First-principles data

surface reaction CH2NC(CH3)NC(ads) + O(ads) → CHNC(CH3)NC(ads) + OH(ads) on Ru(0001) / rev-vdW-DF2 (remark: not checked against measurements) / reaction energy with each species adsorbed separately: 0.37 eV
wurtzite GaN with Sb on 33.3% of the cation sites, stress-free, one quasi-random Ga32Sb16N48 cell, single domain / DFT-PBEsol (remark: the same calculation in r2SCAN+rVV10 missed its lab check) / piezoelectric strain coefficient d31: 0.0 pm/V / piezoelectric strain coefficient d15: -0.4 pm/V
bare, unpassivated (100) TiN, O atom (bonded to C, and to Ti of the surface) of intact adsorbed acetic acid, adsorbed at an areal density of 0.86/nm² / PBEsol ΔSCF on r2SCAN+rVV10 geometries (remark: not checked against measurements) / O 1s BE shift (after adding the work function of the surface without adsorbates, reference: O attached to C in AcOH vapor): -2.70 eV
one added water molecule (whole or as two hydroxyls) in amorphous Ga2O3, charge 0, as two hydroxyls, with O bonded to Ga at 1.90 Å, Ga at 1.92 Å, and O bonded to Ga at 1.87 Å, Ga at 2.25 Å / DFT-r2SCAN (remark: a learned potential made the glass) / harmonic wavenumber of the highest localised defect vibration (host immobilised): 3292 cm^-1 / avg. Bader charge per atom of that O: -1.31 e
the aqueous conversion of [Ti(C2O4)2(OH)2]²⁻ (distorted octahedral, singlet, ligand bound by 4 carboxyl O) to [TiO(C2O4)2(H2O)2]²⁻ (pentagonal bipyramidal, singlet, ligand bound by 4 carboxyl O), balanced by liquid water; ligand, in any protonation state: oxalate / ωB97M-V/SMD//B3LYP-D4 with no outer waters (remark: not checked against measurements) / ΔG° at 25 °C: 30.7 kJ mol⁻¹
a-SiO2 (4.1 OH/nm²), MoO2Cl2 adsorbed on a full inhibitor layer of acetylacetone (enol) (bound by Hacac → C5H7O2* + H*; 0.7 per nm²), supercell area of 1.45 nm² / transition-state theory on HSE06-D3(BJ)//r2SCAN+rVV10 (remark: not checked against measurements; one patch of a glass that a learned potential made; the slab has a lower form; with estimated vibrations) / Arrhenius activation energy for molecular desorption (400 °C): 0.93 eV / log10 of the rate coefficient for molecular desorption in s⁻¹ at 250 °C: 7.4 / log10 of the rate coefficient for molecular desorption in s⁻¹ at 400 °C: 9.5 / log10 of the rate coefficient for molecular desorption in s⁻¹ at 550 °C: 10.7
InGaZnO4:Ge (R3m) at a doping concentration of 7.7×10²⁰ cm⁻³ (6.25% of In replaced), crystal with separate Ga and Zn layers, neutral dopants in a periodic supercell, undoped r2SCAN lattice parameters, without SOC / LAK on r2SCAN geometries (remark: the same calculation in HSE06 missed its lab check) / absorption-edge blueshift of the pristine host in the rigid-band approximation (RBA) at equivalent electron doping: 0.979 eV / optical effective mass of the undoped host in the rigid-band approximation at the same electron concentration: 0.394 m_0 / unscreened intraband plasma energy ħω_p of the dopant-free host with the Fermi level rigidly shifted to the same electron density: 1.64 eV
monoclinic HfO2 (P21/c), Mg on Hf's site next to a vacancy of O, charge +1, spin 1/2, on the O site with 3 Hf at a mean 2.08 Å, about C1 symmetry, nucleus: Hf with 7 O at 2.08 to 2.29 Å, 3.88 Å from the atom with the most spin / DD-PBE0 on HSE06 geometries (remark: this charge is never the stable one) / ∫(ρ↑ − ρ↓) dV over the atom's Voronoi cell: -0.002 electrons